Computed values

Formula; Case; Functional; Remark; Hf 4f7/2 core-level shift with respect to the substrate line [eV]; Initial-state term of ΔEB(Hf 4f7/2) relative to the substrate line [eV]; Final-state (screening) contribution to the Hf 4f7/2 binding energy shift from the substrate line [eV]
a-HfO₂ (6.7 F/nm²); "surface Hf atom (bonded to 5 O and F, and to Cl of the adsorbate; 3.4 Å below the adsorbate-free surface's top heavy atom) beside intact adsorbed SiCl4, adsorbed at an areal density of 0.84/nm²"; r²SCAN ΔSCF on r²SCAN+rVV10 geometries; "its lab check passed, but had no case like this; one small patch, and a learned potential made the glass; the surface is metastable, as it has a lower form; at best metastable, as a reacted form is lower; less sure for a transition metal in a compound"; 0.71; 0.65; 0.06